Calculated properties

We ran PET-OMat-S (machine-learned potential) on Al₄Sb₃As in Pm3̄m (remark: doubtful: the cell and its end members may not have kept one structure) and found that its energy of mixing from AlAs and AlSb in the Fm-3m structure is 40.11 meV/atom.